Crystal & Case & Functional & Remark & Result \\
\hline
clean (110) surface of molybdenum & C atom (in CH3OS; bonded to 3 H and S) of reacted MeSO3H (split into CH3OS (on Mo), O (on Mo) and OH (on Mo)), areal coverage of 0.89 per square nanometer & RPBE ΔSCF on r2SCAN+rVV10 geometries & its lab check passed, but had no case like this; other products may be lower & C 1s core-level binding energy (CLBE, Fermi-level reference, aligned to one measured peak) 284.99 eV \\
bare TiSi$_{2}$ (001) substrate (C54 phase) & C atom (bonded to H and 2 C; one of 4 alike) of intact adsorbed benzotriazole, areal coverage of 0.64 per square nanometer & RPBE ΔSCF on r2SCAN+rVV10 geometries & its lab check passed, but had no case like this; the thin slab distorts; the surface is metastable, as it has a lower form & C 1s core-level binding energy (CLBE, Fermi-level reference, aligned to one measured peak) 284.75 eV \\
Ru(0001), with a full layer of H in fcc hollows & C atom (in CH3O; bonded to 3 H and O) of reacted HCHO (turned into CH3O (with H from the slab, on Ru)), coverage 0.99 per nm² & PBEsol ΔSCF on r2SCAN+rVV10 geometries & other products may be lower & C 1s core-level binding energy (CLBE, Fermi-level reference, aligned to one measured peak) 285.95 eV \\
O-terminated TiN(111) (1 ML of O on the sites of the next N layer, with H on one third of the O atoms) & C atom (bonded to 3 H and Al; one of 3 alike) of intact adsorbed AlMe3, areal coverage of 1.08 per square nanometer & RPBE ΔSCF on r2SCAN+rVV10 geometries & its lab check passed, but had no case like this; an idealized termination; the hole is probably overscreened in this small cell & C 1s core-level binding energy (CLBE, Fermi-level reference, aligned to one measured peak) 283.67 eV \\
amorphous SiO2 with 4.1 OH per nm² & C atom (in a molecule with no bond to the surface; bonded to 2 H and 2 C) of intact adsorbed (2,4-dimethylpentadienyl)(ethylcyclopentadienyl)ruthenium, coverage 0.69 per nm² & PBEsol ΔSCF on r2SCAN+rVV10 geometries & its lab check passed, but had no case like this; one small patch, and a learned potential made the glass; the surface is metastable, as it has a lower form & binding energy E$_{b}$ of the carbon 1s level with respect to the vacuum level of the surface without adsorbates (calibrated to one measured line) 290.17 eV \\
clean (111) surface of iridium & C atom (bonded to H and 2 O) of intact adsorbed HCOOH, areal coverage of 0.98 per square nanometer & PBEsol ΔSCF on r2SCAN+rVV10 geometries & - & C 1s core-level binding energy (CLBE, Fermi-level reference, aligned to one measured peak) 287.39 eV \\
clean (0001) surface of cobalt & C atom (in C2H5; bonded to 3 H and C) of reacted GaEt3 (split into C4H10Ga (on Co) and C2H5 (on Co)), areal coverage of 1.19 per square nanometer & r2SCAN ΔSCF on r2SCAN+rVV10 geometries & its lab check passed, but had no case like this; other products may be lower & C 1s core-level binding energy (CLBE, Fermi-level reference, aligned to one measured peak) 284.42 eV \\
OH/H-terminated Si(100)-(2×1) (one of each per dimer, all OH on the same side of the dimer row) & C atom (in C12H33HfN4; bonded to 3 H and C; C-C 1.53 Å; one of 3 alike) of reacted Hf(NEtMe)4 (turned into C12H33HfN4 (with H from the slab, on O)), areal coverage of 0.42 per square nanometer & HSE06 ΔSCF on r2SCAN+rVV10 geometries & its lab check passed, but had no case like this; other products may be lower & binding energy E$_{b}$ of the carbon 1s level with respect to the vacuum level of the surface without adsorbates (calibrated to one measured line) 289.63 eV \\
InP(110) (clean surface) & C atom (in C2H6N; bonded to 3 H and N; one of 2 alike) of the adsorbed product of the step SiMe3(NMe2) → SiMe3* + NMe2*, areal coverage of 0.68 per square nanometer & PBEsol ΔSCF on r2SCAN+rVV10 geometries & its lab check passed, but had no case like this; the product may have lower forms & binding energy E$_{b}$ of the carbon 1s level with respect to the vacuum level of the surface without adsorbates (calibrated to one measured line) 289.60 eV \\
gaseous carbon tetrafluoride (CF4) & C atom (bonded to 4 F), molecule in isolation & r2SCAN ΔSCF on r2SCAN+rVV10 geometries & - & carbon 1s ionisation energy referred to the vacuum level and calibrated against one measured line 301.72 eV; ΔE$_{B}$(C 1s) relative to C bound to 4 H in CH$_{4}$(g) 10.88 eV; C 1s BE shift, initial-state part (reference: C bonded to 4 H in gas-phase CH$_{4}$) 10.13 eV; C 1s final-state shift (screening part only) vs. C bonded to 4 H in CH$_{4}$(g) 0.75 eV \\
bare cubic TaN(100), distorted & C atom (bonded to O and 2 C) of intact adsorbed hexafluoroacetylacetone (enol), coverage 0.65 per nm² & r2SCAN ΔSCF on r2SCAN+rVV10 geometries & its lab check passed, but had no case like this; the thin slab distorts; the surface is metastable, as it has a lower form; the slab is probably too thin, so it may be 0.4 eV off & C 1s core-level binding energy (CLBE, Fermi-level reference, aligned to one measured peak) 286.53 eV \\
bare NiAl(110) & C atom (bonded to 2 H and 2 C) of intact adsorbed EtCOOH, coverage 1.08 per nm² & r2SCAN ΔSCF on r2SCAN+rVV10 geometries & its lab check passed, but had no case like this; the hole is probably overscreened in this small cell; a charge-transfer final state, so the main line may lie higher & C 1s core-level binding energy (CLBE, Fermi-level reference, aligned to one measured peak) 286.40 eV \\
clean α-Al$_{2}$O$_{3}$(0001) & C atom (in C3H8N; bonded to 2 H, N and C) of the adsorbed product of the step Hf(NEtMe)4 → Hf(NEtMe)3* + NEtMe*, areal coverage of 0.73 per square nanometer & r2SCAN ΔSCF on r2SCAN+rVV10 geometries & its lab check passed, but had no case like this; the product may have lower forms & binding energy E$_{b}$ of the carbon 1s level with respect to the vacuum level of the surface without adsorbates (calibrated to one measured line) 289.51 eV \\
hydroxylated (0001) surface of hexagonal La$_{2}$O$_{3}$ with 10.0 OH groups per nm² & C atom (in C9H17N2Zr; bonded to H, 2 C and Zr; one of 5 alike) of the adsorbed product of the step O-H* + ZrCp(NMe2)3 → O-Zr(C5H5)(NMe2)2* + HNMe2, areal coverage of 0.83 per square nanometer & PBEsol ΔSCF on r2SCAN+rVV10 geometries & its lab check passed, but had no case like this; one of several forms of this termination; the surface is metastable, as it has a lower form; the product may have lower forms; a little less sure, as it converged slowly & binding energy E$_{b}$ of the carbon 1s level with respect to the vacuum level of the surface without adsorbates (calibrated to one measured line) 288.45 eV \\
gaseous di-sec-butylamine (HNsBu2) & C atom (bonded to 2 H and 2 C; one of 2 alike), molecule in isolation & PBEsol ΔSCF on r2SCAN+rVV10 geometries & - & carbon 1s ionisation energy referred to the vacuum level and calibrated against one measured line 290.27 eV; ΔE$_{B}$(C 1s) relative to C bound to 4 H in CH$_{4}$(g) -0.57 eV \\
clean NiSi(010) surface (indexed in Pnma with b as the shortest axis) & C atom (bonded to 3 H and C) of intact adsorbed HNEtMe, areal coverage of 0.89 per square nanometer & RPBE ΔSCF on r2SCAN+rVV10 geometries & its lab check passed, but had no case like this; the thin slab distorts; the surface is metastable, as it has a lower form; the hole is probably overscreened in this small cell & C 1s core-level binding energy (CLBE, Fermi-level reference, aligned to one measured peak) 285.87 eV \\
bare monoclinic HfO2(-111) & C atom (bonded to 4 F) of intact adsorbed CF4, coverage 0.76 per nm² & HSE06 ΔSCF on r2SCAN+rVV10 geometries & its lab check passed, but had no case like this; less sure, as electrons probably drifted into a level that the hole pulls down & binding energy E$_{b}$ of the carbon 1s level with respect to the vacuum level of the surface without adsorbates (calibrated to one measured line) 301.62 eV \\
adsorbate-free β-Si$_{3}$N$_{4}$(0001) & C atom (bonded to 3 H and In; one of 2 alike) of intact adsorbed InMe3, areal coverage of 0.67 per square nanometer & HSE06 ΔSCF on r2SCAN+rVV10 geometries & its lab check passed, but had no case like this; the surface is metastable, as it has a lower form; partly dissociated, with a bond stretched by over 18%; at best metastable, as a reacted form is lower & binding energy E$_{b}$ of the carbon 1s level with respect to the vacuum level of the surface without adsorbates (calibrated to one measured line) 289.46 eV \\
gaseous tricarbonyl(2,3-dimethylbutadiene)ruthenium (Ru(dmbd)(CO)3) & C atom (bonded to 3 C and Ru; one of 2 alike), molecule in isolation & HSE06 ΔSCF on r2SCAN+rVV10 geometries & its lab check passed, but lacked some of these elements & carbon 1s ionisation energy referred to the vacuum level and calibrated against one measured line 291.07 eV; ΔE$_{B}$(C 1s) relative to C bound to 4 H in CH$_{4}$(g) 0.23 eV \\
amorphous InGaZnO$_{4}$ surface with OH at an areal density of 6.9 nm⁻² & C atom (in C6H15O3Si; bonded to 2 H, O and C; C-O 1.44 Å, C-C 1.51 Å; one of 2 alike) of the adsorbed product of the step O-H* + Si(OEt)4 → O-Si(OEt)3* + EtOH, areal coverage of 0.86 per square nanometer & r2SCAN ΔSCF on r2SCAN+rVV10 geometries & its lab check passed, but had no case like this; one small patch, and a learned potential made the glass; the surface is metastable, as it has a lower form; the product may have lower forms & binding energy E$_{b}$ of the carbon 1s level with respect to the vacuum level of the surface without adsorbates (calibrated to one measured line) 291.53 eV \\
clean (111) surface of rhodium & C atom (bonded to 2 H, O and C) of intact adsorbed EtOH, areal coverage of 1.01 per square nanometer & PBEsol ΔSCF on r2SCAN+rVV10 geometries & - & C 1s core-level binding energy (CLBE, Fermi-level reference, aligned to one measured peak) 286.03 eV \\
bare anatase TiO2(101) & C atom (in C5HF6O2; bonded to 3 F and C; one of 2 alike) of reacted hexafluoroacetylacetone (enol) (split into C5HF6O2 (on Ti) and H (on O)), coverage 0.86 per nm² & HSE06 ΔSCF on r2SCAN+rVV10 geometries & its lab check passed, but had no case like this; other products may be lower & binding energy E$_{b}$ of the carbon 1s level with respect to the vacuum level of the surface without adsorbates (calibrated to one measured line) 297.93 eV \\
clean (110) surface of tungsten & C atom (in C6H15NSi; bonded to H, N and 2 C; one of 2 alike) of reacted SiH3(NiPr2) (split into C6H16NSi (on W) and H (on W)), areal coverage of 0.88 per square nanometer & r2SCAN ΔSCF on r2SCAN+rVV10 geometries & its lab check passed, but had no case like this; other products may be lower & C 1s core-level binding energy (CLBE, Fermi-level reference, aligned to one measured peak) 285.65 eV \\
gaseous dicobalt hexacarbonyl tert-butylacetylene (CCTBA) & C atom (bonded to H, C and 2 Co), molecule in isolation & PBEsol ΔSCF on r2SCAN+rVV10 geometries & - & carbon 1s ionisation energy referred to the vacuum level and calibrated against one measured line 290.38 eV; ΔE$_{B}$(C 1s) relative to C bound to 4 H in CH$_{4}$(g) -0.46 eV \\